Computed values

Compound, Case, Method, Remark, ¹¹⁵In C_Q [MHz], Quadrupolar asymmetry
InGaZnO4 in a low-density amorphous state at 5.24 g/cm³, "In atom (bonded to 5 O; 3.73 Å from the defect) at an O vacancy (charge 0; the missing O was bonded to 2 In and 1 Ga; nearest metals In at 1.7 Å, In at 1.8 Å, Ga at 2.2 Å, Ga at 2.9 Å and In at 3.4 Å)", r2SCAN, "such values missed their lab check, which had only other elements; a learned potential made the glass", -224, 0.69